Formula & Symmetry & Functional & Result \\
\hline
Sr$_2$Zn$_4$InGe$_3$ & P$\bar{4}$m2, No. 115 & DFT-r2SCAN & shortest Zn–Ge distance 2.47 angstrom; shortest Zn–In distance 2.70 angstrom; shortest Sr–Ge distance 3.32 angstrom \\
LaMg2Cu & Cmcm & DFT-r2SCAN & shortest Mg–Cu distance 2.73 angstrom; shortest La–Cu distance 2.91 angstrom \\
Sc$_7$Ni$_2$Te$_2$ & Imm2, No. 44 & DFT-r2SCAN & shortest Sc–Ni distance 2.59 angstrom; shortest Sc–Te distance 2.94 angstrom \\
K$_2$PuI$_4$Cl$_2$ & C2/m, No. 12 & r2SCAN+U & shortest Pu–Cl distance 2.59 angstrom; shortest Pu–I distance 3.01 angstrom; shortest K–Cl distance 3.17 angstrom \\
Zr$_2$TiNiPd$_3$As$_4$ & Pm, No. 6 & DFT-r2SCAN & shortest Ni–As distance 2.34 angstrom; shortest Pd–As distance 2.42 angstrom; shortest Ti–As distance 2.64 angstrom; shortest Zr–As distance 2.65 angstrom \\
MoCr3B4 & Imm2 & DFT-r2SCAN & minimum B–B interatomic distance 1.80 angstrom; shortest Cr–B distance 2.18 angstrom; shortest Mo–B distance 2.25 angstrom \\
AuTaS$_3$ & Pnma, No. 62 & DFT-r2SCAN & shortest Ta–S distance 2.29 angstrom; shortest Au–S distance 2.42 angstrom \\
CeZr$_2$GeO$_8$ & I$\bar{4}$2m, No. 121 & DFT-r2SCAN & shortest Ge–O distance 1.78 angstrom; shortest Zr–O distance 2.05 angstrom; shortest Ce–O distance 2.33 angstrom \\
Mg$_3$Zr$_5$ & Pmm2, No. 25 & DFT-r2SCAN & minimum Mg–Mg interatomic distance 3.13 angstrom; minimum Zr–Zr interatomic distance 3.13 angstrom \\
EuPb & P4/mmm & DFT-r2SCAN & shortest Eu–Pb distance 3.48 angstrom \\
Y$_3$SnCN & P$\bar{3}$m1, No. 164 & DFT-r2SCAN & shortest Y–C distance 2.40 angstrom; shortest Y–N distance 2.41 angstrom; shortest Y–Sn distance 3.27 angstrom \\
Y$_4$Au$_2$In$_5$ & P2/m, No. 10 & DFT-r2SCAN & minimum Au–Au interatomic distance 2.84 angstrom; shortest Au–In distance 2.92 angstrom; shortest Y–Au distance 2.97 angstrom; minimum In–In interatomic distance 3.02 angstrom \\
Cs2LuScS4 & P-3m1 & r2SCAN+rVV10 & shortest Sc–S distance 2.64 angstrom; shortest Lu–S distance 2.69 angstrom; shortest Cs–S distance 3.41 angstrom \\
Ag2AuS2 & I4/mmm & r2SCAN+rVV10 & shortest Au–S distance 2.31 angstrom; shortest Ag–S distance 2.56 angstrom \\
Er2Ni21B6 & Fm-3m & DFT-r2SCAN & shortest Ni–B distance 2.08 angstrom; minimum Ni–Ni interatomic distance 2.38 angstrom; shortest Er–Ni distance 2.51 angstrom \\
MnIn(BF4)F2 & C2 & r2SCAN+U & shortest B–F distance 1.40 angstrom; shortest Mn–F distance 1.95 angstrom; shortest In–F distance 2.27 angstrom \\
Zn₂AuCo & P4/mmm, #123 & DFT-r2SCAN & shortest Co–Zn distance 2.51 angstrom; shortest Au–Zn distance 2.73 angstrom \\
Nb$_9$WO$_{25}$ & P4/n, No. 85 & r2SCAN+U & shortest W–O distance 1.78 angstrom; shortest Nb–O distance 1.81 angstrom \\
Dy$_5$Rh$_2$O$_{12}$ & C2/m, No. 12 & DFT-r2SCAN & shortest Rh–O distance 1.93 angstrom; shortest Dy–O distance 2.29 angstrom \\
Ba$_2$Ti$_6$O$_{11}$N$_2$ & C2/m, No. 12 & DFT-r2SCAN & shortest Ti–O distance 1.83 angstrom; shortest Ti–N distance 1.94 angstrom; shortest Ba–O distance 2.67 angstrom \\
YIrIn5 & P4/mmm & DFT-r2SCAN & shortest Ir–In distance 2.75 angstrom; minimum In–In interatomic distance 2.96 angstrom; shortest Y–In distance 3.23 angstrom \\
RhGe$_{13}$Si$_{17}$P & P1, No. 1 & DFT-r2SCAN & shortest Rh–Ge distance 2.39 angstrom \\
RhTe$_6$I$_3$ & R$\bar{3}$c, No. 167 & r2SCAN+rVV10 & shortest Rh–Te distance 2.69 angstrom; shortest Te–I distance 3.09 angstrom \\
HgIn2ICl & C2/m & r2SCAN+rVV10 & shortest In–Cl distance 2.90 angstrom; shortest Hg–In distance 3.13 angstrom; shortest In–I distance 3.25 angstrom \\
V4Ir5Ga & P4/mmm & DFT-r2SCAN & shortest V–Ir distance 2.63 angstrom; shortest Ir–Ga distance 2.65 angstrom \\
Cs$_2$NbCl$_4$F$_2$ & C2/m, No. 12 & r2SCAN+rVV10 & shortest Nb–F distance 1.91 angstrom; shortest Nb–Cl distance 2.46 angstrom; shortest Cs–F distance 3.24 angstrom \\
Cs$_2$GeP$_2$ & Ibam, No. 72 & r2SCAN+rVV10 & shortest Ge–P distance 2.36 angstrom; shortest Cs–P distance 3.54 angstrom \\
Y$_2$CoIrSi$_4$ & Amm2, No. 38 & DFT-r2SCAN & shortest Co–Si distance 2.20 angstrom; shortest Ir–Si distance 2.33 angstrom; shortest Y–Si distance 3.01 angstrom \\
SrNiRu2O8 & C2/m & r2SCAN+U & shortest Ru–O distance 1.75 angstrom; shortest Ni–O distance 1.98 angstrom; shortest Sr–O distance 2.54 angstrom \\
V$_6$PtAu & Pm$\bar{3}$, No. 200 & DFT-r2SCAN & minimum V–V interatomic distance 2.38 angstrom; shortest V–Pt distance 2.70 angstrom; shortest V–Au distance 2.71 angstrom \\
CdInAlTeSe$_3$ & P1, No. 1 & r2SCAN+rVV10 & shortest Al–Se distance 2.40 angstrom; shortest In–Se distance 2.61 angstrom; shortest Al–Te distance 2.62 angstrom; shortest Cd–Se distance 2.66 angstrom \\
Ce(CN$_2$)F & Cmcm, No. 63 & DFT-r2SCAN & shortest C–N distance 1.22 angstrom; shortest Ce–F distance 2.52 angstrom \\